First-principles data

r²SCAN+rVV10 gives Si2 Ti1 W1 Zr1 (Cmmm) (remark: doubtful: it includes the strain energy of another functional's geometry) an E_mix (ref. Ti2WSi2 and Zr2WSi2, both P4/mbm) of 26.46 meV per atom.